DFT results

| compound | functional | remark | migration barrier of the Mn_Cu–V_Cu complex in the [11̄0] direction [eV] | migration barrier of the Mn_Cu–V_Cu complex in the [116̄] direction [eV] | E_m(Mn_i) along [11̄0], interstitial or interstitialcy [eV] | E_m(Mn_i) along [116̄], interstitial or interstitialcy [eV] |
|---|---|---|---|---|---|---|
| Mn diffusion along the Σ19 (331)[1-10] symmetric tilt grain boundary in fcc Cu | RPBE | the same calculation in r2SCAN missed its lab check | 0.64 | 0.83 | 0.65 | 0.90 |